formula  symmetry  functional  remark  result
BaAgNbS$_4$  P2$_1$/m, no. 11  r2SCAN with spin–orbit coupling  -  relaxation-time-normalized electrical conductivity of the undoped crystal along its most conductive axis at 900 K 6.4e-05 ×10¹⁸ per Ω m s; intrinsic conductivity per relaxation time σ/τ at 900 K along the second most conductive axis 5.3e-05 ×10¹⁸ per Ω m s; undoped electrical conductivity over relaxation time along the third principal axis at 900 K 3.6e-05 ×10¹⁸ per Ω m s
yttrium diselenide (YSe$_2$)  P2$_1$/c, no. 14  r2SCAN with spin–orbit coupling  The undoped crystal's own electrons and holes change the coefficient by 10 μV/K or more up to 10¹⁹ per cm³ at 600 K and up to 10¹⁹ at 900 K, and the second set's often at heavier doping and lower temperature too. Those values hang on the gap, and on giving electrons and holes the same relaxation time. r2SCAN usually makes a gap too narrow. HSE06 gives these bands a gap of 0.54 eV  undoped electrical conductivity over relaxation time along the third principal axis at 600 K 0.15 ×10¹⁸ per Ω m s